HSE06 hybrid DFT gives the vacancy-Mg pair (VN–MgGa) in gallium(III) nitride (charge +1, spin 1/2, about Cs symmetry, nucleus: Ga with 4 N at 1.93 to 2.00 Å, 5.29 Å from the atom with the most spin, mean of 2 alike) (remark: this charge is never the stable one; rough, as it's sensitive to the k-mesh; the isotropic part lacks core polarization) a Fermi contact term for ⁶⁹Ga of 16.3 MHz and a Ga-69 dipolar hyperfine constant A_dip (A∥ = A_iso + 2A_dip) of 1.56 MHz.